Simulation summary

| crystal | space group | functional | L* | a* value | colour coordinate b* | chroma C* |
|---|---|---|---|---|---|---|
| Tl₂Ag₂F₇ | Cmmm, no. 65 | r2SCAN | 37 | 5 | 17 | 18 |
| Na₄P₃ | Cmcm, no. 63 | r2SCAN | 49 | 3 | -13 | 13 |